Simulation summary

- near-interfacial V_O defect with one N atom added, a-Al$_2$O$_3$ on a-InGaZnO$_4$, depth in a-Al$_2$O$_3$ = 2.0 Å, relative to interface 1: r2SCAN meta-GGA (remark: one site in one model; a lower structure may be missing; includes a wider rearrangement of the stack; not checked against measurements) reaction energy of passivation with N$_2$ as the atomic reservoir, E$_F$ at midgap of amorphous InGaZnO$_4$ (negative if exothermic) 1.99 eV, ΔE$_{pass}$ for NH$_3$ → passivated defect + 3/2 H$_2$, E$_F$ at midgap of a-InGaZnO$_4$ (negative = exothermic) 2.98 eV
- gas-phase dissociation PH2(OEt)⁺ → PH(OEt)⁺ + H: ωB97M-V//ωB97X-D3(BJ) (remark: not checked against measurements) D(0 K) 2.15 eV